Simulation summary

[rev-vdW-DF2 on r2SCAN+rVV10 geometries] one Se atom on free-standing graphene with a six-atom hole (one ring) (remark: barely checked against measurements): binding energy at the most stable site (relative to the free atom, positive if bound) = 7.09 eV
[DFT (r2SCAN)] cubic Cu (copper) in Fm-3m, Zn_Cu-C_i pair, separated by 3.14 Å, 3 host atoms adjacent to both, 6 Cu around C, 108-site supercell (remark: not checked against measurements): pair binding energy (positive when binding is favorable) = 0.004 eV
[HSE06+rVV10 on r2SCAN+rVV10 geometries] single W atom on freestanding 1H-WS2 monolayer with an S divacancy formed by removing the top and bottom S atoms of one column (remark: the same calculation in r2SCAN+rVV10 missed its lab check): binding energy at the most stable site, relative to the free atom (positive = bound) = 4.74 eV, E_TS − E_free atom for penetration through the sheet = -1.54 eV, energy at the most stable site relative to an adatom on the pristine sheet = -3.38 eV, energy difference between the penetration transition state and an adatom on the pristine sheet, positive if the transition state is higher = -0.19 eV
[rev-vdW-DF2 on r2SCAN+rVV10 geometries] one Pb atom on free-standing monolayer 1H-WS2 with one S vacancy in the upper face (remark: the same calculation in r2SCAN+rVV10 missed its lab check): binding energy at the most stable site, relative to the free atom (positive = bound) = 2.88 eV, E_TS − E_free atom for penetration through the sheet = 5.63 eV, energy at the most stable site relative to an adatom on the pristine sheet = -1.88 eV, energy difference between the penetration transition state and an adatom on the pristine sheet, positive if the transition state is higher = 6.63 eV
[RPBE on rev-vdW-DF2 geometries] single Mg atom on suspended single-layer 1H-TaS2 with one V_S in the top face (remark: the same calculation in r2SCAN+rVV10 missed its lab check): binding energy at the most stable site, relative to the free atom (positive = bound) = 1.66 eV, E_TS − E_free atom for penetration through the sheet = 0.95 eV, energy at the most stable site relative to an adatom on the pristine sheet = 0.39 eV, energy difference between the penetration transition state and an adatom on the pristine sheet, positive if the transition state is higher = 3.00 eV
[PBEsol on rescaled r2SCAN geometries] cubic Ta (tantalum metal) in Im-3m, H-N interstitial pair, separated by 4.08 Å, 1 host atom adjacent to both, 4 Ta around H, 6 Ta around N, 108-site supercell (remark: not checked against measurements): pair binding energy (positive when binding is favorable) = 0.064 eV
[rev-vdW-DF2 on r2SCAN+rVV10 geometries] Cr adatom on free-standing single-layer hexagonal BN with a four-atom vacancy (one N plus its three nearest neighbours) and 6 O-substituted rim atoms (remark: the same calculation in r2SCAN+rVV10 missed its lab check): binding energy at the most stable site, relative to the free atom (positive = bound) = 0.35 eV, E_TS − E_free atom for penetration through the sheet = 0.11 eV, energy at the most stable site relative to an adatom on the pristine sheet = -0.11 eV, energy difference between the penetration transition state and an adatom on the pristine sheet, positive if the transition state is higher = 0.35 eV
[RPBE on r2SCAN+rVV10 geometries] one Mo atom on free-standing monolayer 1H-MoSe2 with two Se vacancies, one in each face and as close as they can be (remark: the same calculation in r2SCAN+rVV10 missed its lab check): binding energy at the most stable site, relative to the free atom (positive = bound) = 3.42 eV, E_TS − E_free atom for penetration through the sheet = -1.63 eV, energy at the most stable site relative to an adatom on the pristine sheet = -2.94 eV, energy difference between the penetration transition state and an adatom on the pristine sheet, positive if the transition state is higher = -1.16 eV